DFT results

r²SCAN with spin–orbit coupling gives CuMn2S4 (space group Fd-3m) an orbital moment per Cu atom (M ∥ a) of 0.015 μ_B.